Simulation summary

PBEsol+D3(BJ) predicts that Ba2CaSnSe2S2 (P2/m, #10) (remark: doubtful: it includes the strain energy of another functional's geometry) has a formation energy of -1.70 eV/atom.

r2SCAN meta-GGA gives PdAl (R-3m, #166) an elastic constant C33 of 289.6 GPa, an elastic constant C44 of 47.00 GPa, a Poisson's ratio (Hill average) of 0.359, a longitudinal speed of sound in a polycrystal of 5.595 km/s, a transverse speed of sound in a polycrystal of 2.624 km/s and an elastic Debye temperature of 363.1 K.

optB88-vdW predicts that lithium hydroselenide (Cc, #9) has a volume of 18.2 Å³/atom.

DFT (PBEsol) predicts that Mg2Pb4S5Se (Pmm2, #25) (remark: doubtful) has a mean electronic relative permittivity of 12.42 and a long-wavelength refractive index (mean over directions) of 3.524.

r2SCAN meta-GGA gives NbRu2Mn (Fm-3m) a spin polarisation near the Fermi level of 62.74 %, a highest zone-centre vibration of the computed cell of 255.3 cm⁻¹ and a largest spin moment on one atom of 3.862 μB.

r2SCAN meta-GGA gives Ti6In2P (P-62m) a volume of 17.6 Å³/atom.

r2SCAN meta-GGA gives K2ThGeSeS3 (Pm, #6) (fixed K2ThSnSeS3 cell) a lowest optical phonon at the zone centre (negative if imaginary) of -109.3 cm⁻¹, a mean electronic relative permittivity of 5.423 and a long-wavelength refractive index (mean over directions) of 2.329.

r2SCAN meta-GGA gives cubic double perovskite strontium aluminum niobate a volume of 11.8 Å³/atom.

r2SCAN meta-GGA predicts that Cs2Hg3Hf2S8 (P-1, #2) has a volume of 30.2 Å³/atom.

WC gives Sr3CaBr8 (I4/mmm, #139) a lowest optical phonon at the zone centre (negative if imaginary) of 39.64 cm⁻¹.

LDA (VWN)+SOC predicts that LaRhAl5 (P4/mmm, #123) has a density of states within about 0.2 eV of the Fermi level of 0.265 states/eV per atom.

HSE06 hybrid DFT predicts that CoPt7 (Fm-3m, #225) (remark: doubtful) has a bulk modulus of 255 GPa.